Simulation summary

Crystal & Space group & Case & Method & Remark & Substitution energy [eV] \\
\hline
Bi₈La₄Ni₃ & P4̄m2 & tin incorporated on the bismuth sublattice (site 2 of 4), 1 in 16 & GAM & doubtful: it includes the strain energy of another functional's geometry & 0.2 \\